{"formula": "GeBr + H⁻ channel of DEA to gaseous GeHBr", "xc": "PBE0-D3(BJ)//ωB97X-D3(BJ)", "remark": "not checked against measurements", "thermochemical threshold energy at 0 K [eV]": 2.07}
{"formula": "gas-phase dissociative ionization e⁻ + As(vinyl) → As + C2H3⁺ + 2 e⁻", "xc": "ωB97M-V//ωB97X-D3(BJ)", "remark": "not checked against measurements", "thermochemical threshold energy at 0 K [eV]": 11.33}
{"formula": "gas-phase dissociative electron attachment e⁻ + 4-MeOC6H4NH2 → C6H6N⁻ (SMILES Nc1cc[c]cc1) + OCH3", "case": "parent molecule: 4-methoxyaniline", "xc": "r2SCAN-D4//ωB97X-D3(BJ)", "remark": "not checked against measurements", "thermochemical threshold energy at 0 K [eV]": 3.21}
{"formula": "the gas-phase dissociative ionization e⁻ + Rh(EtCp)(CO) → Rh(CO)⁺ + EtCp + 2 e⁻", "xc": "ωB97M-V//ωB97X-D3(BJ)", "remark": "not checked against measurements; a ground state's spin is unsure", "thermochemical threshold energy at 0 K [eV]": 10.55}
{"formula": "gas-phase dissociative ionization e⁻ + SnF4(py) → SnF3(py) + F⁺ + 2 e⁻", "case": "py: pyridine", "xc": "PBE0-D3(BJ)//ωB97X-D3(BJ)", "remark": "not checked against measurements", "thermochemical threshold energy at 0 K [eV]": 22.07}
{"formula": "gas-phase dissociative electron attachment e⁻ + MoCl5(SMe) → MoCl4(SMe) + Cl⁻", "xc": "PBE0-D3(BJ)//ωB97X-D3(BJ)", "remark": "not checked against measurements", "thermochemical threshold energy at 0 K [eV]": -2.33}
{"formula": "neutral loss of NH2 on electron ionization of gaseous GeF3(NH2) (products: GeF3⁺ + NH2 + 2 e⁻)", "xc": "r2SCAN-D4//ωB97X-D3(BJ)", "remark": "not checked against measurements", "thermochemical threshold energy at 0 K [eV]": 13.80}
{"formula": "gas-phase dissociative electron attachment e⁻ + ZrCl(OMe) → ZrCl + OCH3⁻", "xc": "PBE0-D3(BJ)//ωB97X-D3(BJ)", "remark": "not checked against measurements; a ground state's spin is unsure", "thermochemical threshold energy at 0 K [eV]": 3.64}
{"formula": "reaction HfF2(NH2)(g) + e⁻ → HfF(NH2)⁻(g) + F(g)", "xc": "PBE0-D3(BJ)//ωB97X-D3(BJ)", "remark": "not checked against measurements", "thermochemical threshold energy at 0 K [eV]": 6.29}
{"formula": "gas-phase dissociative electron attachment e⁻ + Hguan → (CH3)2CHNHC(N(CH3)2)NC(CH3)2 + H⁻", "case": "parent molecule: N,N'-diisopropyl-N'',N''-dimethylguanidine", "xc": "PBE0-D3(BJ)//ωB97X-D3(BJ)", "remark": "not checked against measurements", "thermochemical threshold energy at 0 K [eV]": 2.94}
{"formula": "gas-phase dissociative electron attachment e⁻ + SiMe2(NHSiMe3) → SiMe2 + NHSiMe3⁻", "xc": "B2GP-PLYP-D3(BJ)//ωB97X-D3(BJ)", "remark": "not checked against measurements", "thermochemical threshold energy at 0 K [eV]": 2.03}
{"formula": "dissociative electron ionisation of an isolated RhOCl molecule giving neutral RhCl, O⁺ and 2 outgoing electrons", "xc": "r2SCAN-D4//ωB97X-D3(BJ)", "remark": "not checked against measurements", "thermochemical threshold energy at 0 K [eV]": 18.00}
{"formula": "electron-induced dipolar dissociation of gaseous GeCl(NH2) into Cl⁻ and Ge(NH2)⁺", "xc": "r2SCAN-D4//ωB97X-D3(BJ)", "remark": "not checked against measurements", "thermochemical threshold energy at 0 K [eV]": 7.61}
{"formula": "N2⁺ + Au⁻ ion-pair channel in gas-phase electron–Au(N2) collisions", "xc": "ωB97M-V//ωB97X-D3(BJ)", "remark": "not checked against measurements; unsure, as CCSD(T) disagrees", "thermochemical threshold energy at 0 K [eV]": 14.11}
{"formula": "reaction RuFCl2(g) + e⁻ → RuFCl⁺(g) + Cl(g) + 2e⁻", "xc": "B2GP-PLYP-D3(BJ)//ωB97X-D3(BJ)", "remark": "not checked against measurements; an electronic state is unsure", "thermochemical threshold energy at 0 K [eV]": 12.38}
{"formula": "gas-phase dissociative ionization e⁻ + GaMe2(NHMe) → GaMe2 + NHMe⁺ (rearranged) + 2 e⁻", "xc": "PBE0-D3(BJ)//ωB97X-D3(BJ)", "remark": "not checked against measurements", "thermochemical threshold energy at 0 K [eV]": 9.62}
{"formula": "the gas-phase dissociative ionization e⁻ + CF3CF2CH3 → CH3CF2 + CF3⁺ + 2 e⁻", "case": "parent molecule: 1,1,1,2,2-pentafluoropropane", "xc": "B2GP-PLYP-D3(BJ)//ωB97X-D3(BJ)", "remark": "this method's mean absolute error is over its lab check's limit", "thermochemical threshold energy at 0 K [eV]": 13.03}
{"formula": "gas-phase electron-impact dissociative ionization AuI + e⁻ → I⁺ + Au + 2e⁻", "xc": "PBE0-D3(BJ)//ωB97X-D3(BJ)", "remark": "not checked against measurements; includes a large, rough spin-orbit shift", "thermochemical threshold energy at 0 K [eV]": 12.70}
{"formula": "gas-phase electron-impact dissociative ionization SiI + e⁻ → Si⁺ + I + 2e⁻", "xc": "B2GP-PLYP-D3(BJ)//ωB97X-D3(BJ)", "remark": "not checked against measurements", "thermochemical threshold energy at 0 K [eV]": 11.02}
{"formula": "gas-phase dissociative ionization e⁻ + SnMeBr → SnBr + CH3⁺ + 2 e⁻", "xc": "PBE0-D3(BJ)//ωB97X-D3(BJ)", "remark": "not checked against measurements", "thermochemical threshold energy at 0 K [eV]": 12.28}
{"formula": "reaction SiClI3(g) + e⁻ → SiI3⁺(g) + Cl(g) + 2e⁻", "xc": "CCSD(T)//ωB97X-D3(BJ)", "remark": "not checked against measurements", "thermochemical threshold energy at 0 K [eV]": 11.46}
{"formula": "gas-phase dissociative electron attachment e⁻ + YCl2(NHMe) → YCl(NHMe) + Cl⁻", "xc": "CCSD(T)//ωB97X-D3(BJ)", "remark": "not checked against measurements", "thermochemical threshold energy at 0 K [eV]": 1.86}
{"formula": "gas-phase dissociative ionization e⁻ + PMe2(NCO) → PMe(NCO) + CH3⁺ + 2 e⁻", "xc": "ωB97M-V//ωB97X-D3(BJ)", "remark": "not checked against measurements", "thermochemical threshold energy at 0 K [eV]": 12.81}
{"formula": "SbO2 + Br⁻ channel of DEA to gaseous SbO2Br", "xc": "B2GP-PLYP-D3(BJ)//ωB97X-D3(BJ)", "remark": "not checked against measurements", "thermochemical threshold energy at 0 K [eV]": -1.09}
{"formula": "the gas-phase dissociative electron attachment e⁻ + Ru(allyl)(cod) → Ru(cod)⁻ + allyl", "case": "cod: 1,5-cyclooctadiene", "xc": "B2GP-PLYP-D3(BJ)//ωB97X-D3(BJ)", "remark": "not checked against measurements", "thermochemical threshold energy at 0 K [eV]": 2.65}
{"formula": "the gas-phase dissociative ionization e⁻ + Al(vinyl)Cl → AlCl⁺ + C2H3 + 2 e⁻", "xc": "r2SCAN-D4//ωB97X-D3(BJ)", "remark": "not checked against measurements", "thermochemical threshold energy at 0 K [eV]": 10.89}
{"formula": "reaction Ga(OH2)(g) + e⁻ → Ga(g) + H2O⁺(g) + 2e⁻", "xc": "ωB97M-V//ωB97X-D3(BJ)", "remark": "not checked against measurements", "thermochemical threshold energy at 0 K [eV]": 12.65}
{"formula": "fragmentation of a free PdH molecule into the Pd⁻ anion and atomic hydrogen upon electron capture", "xc": "ωB97M-V//ωB97X-D3(BJ)", "remark": "not checked against measurements", "thermochemical threshold energy at 0 K [eV]": 1.94}
{"formula": "reaction IrO2I2(g) + e⁻ → IrOI2⁺(g) + O(g) + 2e⁻", "xc": "r2SCAN-D4//ωB97X-D3(BJ)", "remark": "not checked against measurements; a ground state's spin is unsure", "thermochemical threshold energy at 0 K [eV]": 12.44}
{"formula": "Si(OH)3 + Cl⁻ channel of DEA to gaseous SiCl(OH)3", "xc": "PBE0-D3(BJ)//ωB97X-D3(BJ)", "remark": "not checked against measurements", "thermochemical threshold energy at 0 K [eV]": 1.44}
{"formula": "gas-phase dissociative electron attachment e⁻ + InMe(OSiH3) → InMe + SiH3O⁻", "xc": "CCSD(T)//ωB97X-D3(BJ)", "remark": "not checked against measurements", "thermochemical threshold energy at 0 K [eV]": -0.47}
{"formula": "gas-phase dissociative ionization e⁻ + SiF3(acac) → SiF3 + acac⁺ (rearranged) + 2 e⁻", "case": "acac: acetylacetonato", "xc": "PBE0-D3(BJ)//ωB97X-D3(BJ)", "remark": "not checked against measurements", "thermochemical threshold energy at 0 K [eV]": 12.98}